dielectric-dependent range-separated hybrid r2SCAN predicts that isolated Ni adatom on an unsupported hBN monolayer (remark: the conduction band edge is a weakly bound state; such values missed their lab check) has a charge-state transition level (+1/0) under the CBM of 4.88 eV and a charge-state transition level (0/−1) under the CBM of 1.61 eV.